First-principles data

Pr2Ag2O5 in C2/m
functional: PBEsol
average distance d_avg from Pr to the 8 nearest atoms: 2.481 Å